First-principles data

Compound, Symmetry, Functional, Bulk modulus [GPa]
tetragonal Sc2 Zn1 Zr1, P4/mmm, GGA-PBEsol, 78
monoclinic PdSO4 (palladium(II) sulfate), C2/c, PET-OMAD-S (machine-learned potential), 26